First-principles data

## migration of F along a Σ3 [1-10](112) symmetric tilt grain boundary in fcc-Rh
RPBE results
remark: the same calculation in r2SCAN missed its lab check
relative energy of substitutional F, referenced to the most stable F state there: 0.00 eV
excess energy of the F_Rh–V_Rh defect complex over the most favorable F state there: 0.73 eV
energy difference between interstitial F and the most stable state of F there: 0.48 eV

## CH3C(CH2)OH* → CH3C(CH)OH* + H* on Ir(100)
r²SCAN+rVV10//rev-vdW-DF2 results
remark: not checked against measurements
reaction energy for separately adsorbed reactants and products: -0.42 eV

## Mg-Sn co-doped h-BN-like GaN (4.17% Mg, 4.17% Sn of cation sites), constrained to be planar, relaxed lattice parameters and positions (zero stress), one Ga44Mg2Sn2N48 SQS, no configurational averaging
HSE06 on r²SCAN+rVV10 geometries results
remark: not checked against measurements
E_VBM − E_VBM(wurtzite), aligned at the anions: 0.50 eV
conduction band minimum relative to that of the wurtzite phase, anion-aligned: 0.03 eV

## adsorbed GaCl3 on Si(111):H with every surface Si site bearing one H, adsorbed as the whole molecule, 0.87 per square nanometre
r²SCAN+rVV10 results
Bader net charge on the adsorbed molecule or its fragments: -0.11 e
change in vacuum level on adsorption: 0.77 eV

## cubic Sc2O3 (space group Ia-3, cubic), O vacancy (V_O), M_tot = 1 μ_B at q = +1, M_tot = 0 μ_B at q = 0
r²SCAN results
remark: such energies were too low in their lab check
vertical emission energy for radiative capture of an electron by the defect in charge state +1: 0.21 eV
optical ionization energy (vertical) for electron detrapping from charge 0: 1.76 eV
E_em^vert (h⁺ capture, initial q = 0): 2.68 eV
vertical optical transition energy for hole ionization at q = +1: 4.23 eV

## gaseous Ru(Me-amd), name: (N,N'-dimethylacetamidinato)ruthenium
G0W0@ωB97X-D3(BJ)//ωB97X-D3(BJ) results
remark: not checked against measurements; a ground state's spin is unsure
binding energy of occupied level 25, counted from the highest, with levels of like energy grouped: 23.3 eV
binding energy of occupied level 26, counted from the highest, with levels of like energy grouped: 25.9 eV
binding energy of occupied level 27, counted from the highest, with levels of like energy grouped: 28.4 eV

## Ni at an Al site of the [001] Σ5 (310) symmetric tilt grain boundary in θ-CuAl2, Al-site substitution at the site of greatest compression, GB area per solute 0.91 nm²
r²SCAN results
remark: not checked against measurements
ΔE_seg from a substitutional site in bulk CuAl2 (negative = attractive): -0.95 eV

## zinc-blende GaP (space group F-43m), Ti on Ga's site, net spin 0 μB at charge +1 and 1 μB at charge 0
HISS results
remark: such barriers missed their lab check, and real ones can be far lower
classical hole-capture energy barrier from the crossing of the configuration-coordinate curves, initial charge 0: 0.06 eV
Marcus barrier for hole capture in charge state 0: 0.06 eV